Calculated properties

When NbSiC2 in P3m1 is calculated with PET-OMat-S (machine-learned potential) (remark: without LO-TO splitting), the top zone-centre optical mode is 771 1/cm.
When SnSi4C5 in R3m is calculated with PET-MAD-S 1.6 (machine-learned potential), the mean atomic volume is 11 Å³ per atom.
We ran PBE on HfTiVN3 in C2 and found that its theoretical band gap Eg is 0.0 eV.
When GaAl3PAs3 in Pm is calculated with GW (G₀W₀@PBE), the theoretical Eg^dir is 2.091 eV.
As measured, GaP (cubic, F-43m) has a bulk modulus of 89 GPa. We ran PBE on GaP in P-6m2 and found that its bulk modulus K is 69 GPa.
When PbFe2TiO6 in R3 ((0001)-plane biaxial strain: +0.5%) is calculated with PBEsol, the mean atomic volume is 11 Å³ per atom.
When Mo6TlTe8 in R-3 (using the Mo6TlSe8 cell parameters) is calculated with r2SCAN, the average distance from each atom to its closest neighbor is 2.664 Å and the average Te-site bond length (first coordination sphere) is 2.729 Å.
In experiments on KH (Fm-3m), the formation enthalpy is -56 kJ/mol (rock salt, 298 K). We ran PET-OMat-S (machine-learned potential) on rock-salt KH and found that its heat of formation is -0.2 eV atom⁻¹.
We ran r2SCAN on Li2VCrO4 in C2/m and found that its maximum atom-resolved spin moment is 2.763 μ_B.
When Fe2CoPdNi4 in Pmmm (-0.75% uniaxial strain along [010]) is calculated with PBEsol, the electronic density of states near the Fermi level (within about 0.2 eV) is 0.689 states/eV per atom, the DOS spin polarization near EF is -57.46 %, the maximum atom-resolved spin moment is 2.838 μ_B, the E(ε) − E(0) is 0.406 meV/atom and the uniaxial tensile stress (negative in compression) is -1.536 GPa.
We ran PBE on NiPt in R-3m ((0001)-plane biaxial strain: -1%) and found that its strain perpendicular to the (0001) plane is 0.769 %.
In the lab, unstrained PdSn (B31, Pnma) shows a band gap of 0 eV (a metal, no gap). When PdSn in Pnma ((010)-plane biaxial strain: +0.5%) is calculated with PW91, the theoretical band gap Eg is 0.0 eV.
We ran MEAM (force field) on MnCo2 in P-3m1 and found that its mean atomic volume is 11 Å³ per atom.
We ran PET-MAD-S 1.6 (machine-learned potential) on CdZnO2 in R3m ((10-10)-plane biaxial strain: -1.5%) and found that its E(ε) − E(0) is 2.783 meV/atom and its average in-plane stress (σxx + σyy)/2 (tensile > 0) is -2.132 GPa.
When CoFePt3Ni3 in P-4m2 is calculated with RPBE, the net magnetization is 1.0 Bohr magnetons per atom.
We ran HSE06@PBE on PbHg4Se5 in Imm2 and found that its theoretical Eg^dir is 1.258 eV.
When BSb in F-43m is calculated with GW (G₀W₀@PBE), the theoretical Eg^dir is 3.283 eV.
We ran PBEsol on GeSc2Te4 in I-4m2 and found that its mean atomic volume is 29 Å³ per atom.
When Sc6InAlN8 in P-42m is calculated with LDA, the average electron effective mass is 0.38 m_0.
We ran PBEsol on Rb5Hg3 in P3m1 and found that its electronic density of states near the Fermi level (within about 0.2 eV) is 0.661 states/eV per atom.
We ran HSE06 on Al5P3N2 in R3m and found that its theoretical band gap Eg is 0.7 eV.
When Y3AlIn2N6 in P31m is calculated with PET-OMat-S (machine-learned potential), the mean atomic volume is 16 Å³ per atom.
We ran r2SCAN on HfTiN2 in P4/mmm (using the HfZrN2 cell parameters) and found that its C13 is 85.31 GPa, its C33 is 366.6 GPa, its C44 is 134.1 GPa, its isotropic Poisson ratio (VRH) is 0.199, its polycrystalline longitudinal sound velocity is 6.383 km s⁻¹ and its vt (polycrystal) is 3.914 km s⁻¹.
When KNaMnSb in P2_1/m is calculated with PBE, the net magnetization is 0.0 Bohr magnetons per atom.